HSE06 hybrid DFT predicts that a Zn atom (bonded to 3 O at 1.97 to 2.16 Å and 1 Zn at 2.81 Å; 1.8 Å from the defect's centre; 2.9 Å into the amorphous InGaZn4O7 from the interface) at an O vacancy (charge 0; 2.2 Å into the amorphous InGaZn4O7 from the interface) in a stack of amorphous Al2O3 on amorphous InGaZn4O7 (remark: one small model of the interface) has an intrinsic-atomic-orbital (IAO) charge of Zn (ground state) of 1.19 e. RPBE//rev-vdW-DF2 gives the elementary step SiFI3* → SiFI2* + I* on the Si-terminated (210) surface of HfSi (cell with b < c < a) (remark: it probably has a faster way to split; no saddle, as the path falls straight to the products) an energy of the proposed path's top relative to the gas-phase reactant of -1.10 eV. rev-vdW-DF2 gives SiH3CH3 adsorbed on Ni-terminated δ-Ni2Si(100) (axes b < a < c) precovered with 2.9 CH2CHCH2 per nm² (1.05 nm² cell) (remark: the layer rearranges into a higher form than its reference, and a lower one may exist) a shortest bond from adsorbate Si to surface Ni of 2.29 Å, a shortest bond from adsorbate H to surface Ni of 1.55 Å, a C-H bond length within the adsorbate of 1.10 Å, a C-Si bond length within the adsorbate of 1.89 Å and a longest Si-H bond length within the adsorbate of 1.81 Å. DFT (PBEsol) predicts that zinc atoms randomly occupying molybdenum lattice sites in molybdenum in Im-3m, No. 229 (12.0 for every 100 atomic sites of the perfect crystal) has a density of states at the Fermi level of 0.61 states/(eV atom).